Computed values

formula & system & theory & remark & shortest Al–O bond length [angstrom] & maximum Al–O bond length [angstrom] \\
\hline
bare α-Al2O3(0001) & surface Al atom (bonded to 6 O; 0.7 Å below the adsorbate-free surface's top heavy atom) beside reacted SiMe2Cl2 (split into C2H6ClSi (on O) and Cl (on Al)), coverage 0.73 per nm² & r2SCAN+rVV10 & other products may be lower & 1.73 & 2.14 \\